Calculated properties

VFe4AlSi2 (vanadium iron aluminum silicide) (R-3m), substitutional Zr impurity at the vanadium site, 1-in-4 replacement; PBEsol; substitution energy: 1.06 eV